Compound  Space group  Functional  Binding energy of the lowest direct exciton [eV]  Energy of the lowest bright exciton [eV]  Refractive index at 589 nm with excitons
Ti3CO8  P1  HSE06+BSE  1.448  3.725  1.866